HSE06-D3(BJ)//r2SCAN+rVV10 with a ωB97M-V cluster correction gives the etch step (*Ge)(*GeH)(*Si)Si(OH) + H2O(g) → (*Ge)(*GeH)Si(OH)2 + *SiH (H2O breaking the Si-Si back bond) on Si<sub>0.5</sub>Ge<sub>0.5</sub>(100)-(2×1):H (one H per dimer atom) (at the Si that starts bonded to O at 1.66, Si at 2.36, Ge at 2.40 and Ge at 2.47 Å, whose 2.36 Å bond breaks, 1.22 nm² cell) (remark: r2SCAN+rVV10 missed its lab check on barriers; one random arrangement of the alloy) an activation barrier relative to the adsorbed reactants of 1.62 eV, a transition-state energy minus the sum of the isolated reactant energies of 1.16 eV and an activation energy of the reverse reaction of 1.69 eV. rev-vdW-DF2//r2SCAN+rVV10 predicts that the reaction O-TaCl4* + GeH4 → O-TaHCl3* + GeH3Cl (ligand swap with a co-reactant; following O-H* + TaCl5 → O-TaCl4* + HCl; the grafted Ta is bonded to one O and one OH of the surface) on SiO<sub>2</sub>(101) surface (α-cristobalite) bearing 4.9 OH/nm² as single silanols (1.63 nm² cell) (remark: not checked against measurements) has an activation barrier relative to the adsorbed state of 1.07 eV, a ΔE‡ measured from the infinitely separated reactants of 0.82 eV, an energy barrier of the reverse surface reaction, from adsorbed products of 0.32 eV and an E<sub>a</sub>,overall incl. desorption (largest energy increase from any state to a later one) of 1.14 eV.